Computed values

r2SCAN gives LiAgF4 (C2/c) a hole mass (along b) of 2.0 m_e, a hole mass (at 30° from [101]) of 4.0 m_e and a hole mass (at 14° from [10−1]) of 4.6 m_e. r2SCAN predicts that CuCrHfS4 (Cm, monoclinic) has a hole mass (at 20° from the normal to the ab plane) of 0.98 m_e, a hole mass (along b) of 1.4 m_e and a hole mass (at 4° from [10−1]) of 1.9 m_e. r2SCAN predicts that Gd2SeCl4 (C2/c, monoclinic) has a hole mass (along c) of 0.52 m_e. r2SCAN+rVV10 predicts that Sr6N3I2Cl (P-3m1, trigonal) has a hole mass (in the ab plane) of 9.1 m_e. r2SCAN+rVV10 gives Y2NICl2 (C2/m, monoclinic) a hole mass (along b) of 1.1 m_e. r2SCAN+rVV10 predicts that Rb2OsO2Cl4 (I4/mmm, tetragonal) has a hole mass (in the ab plane) of 1.6 m_e. r2SCAN+rVV10 gives TlSmP2Se6 (P21) a hole mass (along a) of 0.67 m_e, a hole mass (along b) of 1.4 m_e and a hole mass (along c) of 4.5 m_e. r2SCAN+rVV10 predicts that Na4CaSi2Te6 (C2) has a hole mass (along b) of 1.2 m_e, a hole mass (at 9° from the normal to the bc plane) of 2.1 m_e and a hole mass (at 9° from c) of 4.6 m_e. r2SCAN+rVV10 predicts that C14H14N4O6 (P-1) has a hole mass (normal to the bc plane) of 42 m_e. r2SCAN+rVV10 gives H3SI (R3m, rhombohedral) a hole mass (in the ab plane) of 1.2 m_e and a hole mass (along c) of 1.6 m_e. r2SCAN gives K3GdV2O8 (P21/m) a hole mass (along b) of 9.0 m_e, a hole mass (at 14° from c) of 9.7 m_e and a hole mass (at 14° from the normal to the bc plane) of 12 m_e. r2SCAN+rVV10 gives Na3CaEu2BiSb2 (Amm2) a hole mass (along a) of 0.84 m_e and a hole mass (along c) of 6.3 m_e. r2SCAN+rVV10 predicts that BaBe2SnCl8 (R-3, rhombohedral) has a hole mass (in the ab plane) of 2.6 m_e and a hole mass (along c) of 8.4 m_e. r2SCAN+U gives Ce2I3Cl3 (P-6) a hole mass (along c) of 2.7 m_e. r2SCAN+rVV10 gives C9H11AlO2S (P-1, triclinic) a hole mass (at 23° from a) of 4.8 m_e, a hole mass (at 22° from [011]) of 12 m_e and a hole mass (at 18° from the normal to the ac plane) of 21 m_e. r2SCAN+U+rVV10 gives MnAu2F8 (P-1, triclinic) a hole mass (at 5° from [01−1]) of 5.3 m_e and a hole mass (at 13° from a) of 15 m_e. r2SCAN predicts that Tl3TiOF5 (P1, triclinic) has a hole mass (at 12° from a) of 1.1 m_e, a hole mass (at 13° from [1−1−1]) of 1.9 m_e and a hole mass (at 8° from [01−1]) of 9.3 m_e. r2SCAN+rVV10 predicts that C30H40CoN6 (P-1, triclinic) has a hole mass (at 4° from [011]) of 47 m_e. r2SCAN gives MnSc2Se2S2 (Cm, monoclinic) a hole mass (along b) of 0.25 m_e, a hole mass (at 4° from c) of 1.0 m_e and a hole mass (at 4° from the normal to the bc plane) of 1.5 m_e. r2SCAN gives Au(AsF6)F (Imma, orthorhombic) a hole mass (along a) of 2.9 m_e, a hole mass (along b) of 20 m_e and a hole mass (along c) of 48 m_e. r2SCAN predicts that MgMnCrS4 (C2/c) has a hole mass (at 17° from the normal to the ab plane) of 0.91 m_e, a hole mass (along b) of 1.2 m_e and a hole mass (at 17° from a) of 1.3 m_e. r2SCAN+U predicts that Bi5FeTi3O15 (P21, monoclinic) has a hole mass (along a) of 1.7 m_e and a hole mass (along b) of 7.5 m_e. r2SCAN gives K3AgHf3S8 (R-3m) a hole mass (in the ab plane) of 0.56 m_e and a hole mass (along c) of 5.5 m_e. r2SCAN+rVV10 predicts that Al2P4S13 (P-1, triclinic) has a hole mass (at 8° from [101]) of 1.3 m_e, a hole mass (at 7° from the normal to the ac plane) of 3.9 m_e and a hole mass (at 12° from [10−1]) of 17 m_e. r2SCAN gives Gd2H4Se (R-3m, rhombohedral) a hole mass (in the ab plane) of 0.18 m_e and a hole mass (along c) of 3.3 m_e. r2SCAN predicts that La2CuTiSe5 (Cmc21) has a hole mass (along a) of 1.8 m_e, a hole mass (along c) of 5.1 m_e and a hole mass (along b) of 20 m_e. r2SCAN+rVV10 gives ordered In0.5Al0.5Sb (I-42d, tetragonal) a hole mass (in the ab plane) of 0.37 m_e and a hole mass (along c) of 0.36 m_e. r2SCAN predicts that Li2TbSbSe4 (P2/m) has a hole mass (at 17° from c) of 0.15 m_e, a hole mass (at 17° from the normal to the bc plane) of 0.57 m_e and a hole mass (along b) of 0.83 m_e. r2SCAN+U predicts that NiRuF6 (R-3, rhombohedral) has a hole mass (in the ab plane) of 17 m_e and a hole mass (along c) of 12 m_e. r2SCAN predicts that KFeInH6 (P312, trigonal) has a hole mass (in the ab plane) of 8.1 m_e. r2SCAN+rVV10 gives C16H15N3O6 (P1, triclinic) a hole mass (at 11° from a) of 8.8 m_e, a hole mass (at 10° from [1−1−1]) of 26 m_e and a hole mass (at 23° from [1−11]) of 41 m_e. r2SCAN+rVV10 gives C11H15BO3 (P-1) a hole mass (along [1−10]) of 7.5 m_e.